Simulation summary

1. Sc5HfN6 in #12: PBEsol electronic density of states near the Fermi level (within about 0.4 eV) 0.121 states/eV per atom, isotropic shear modulus μ (Hill approximation) 176.3 GPa, E_Hill 419.3 GPa, Poisson's ratio (Hill) 0.189, polycrystalline longitudinal sound velocity 8.722 km s⁻¹, transverse elastic wave velocity in the polycrystal 5.400 km s⁻¹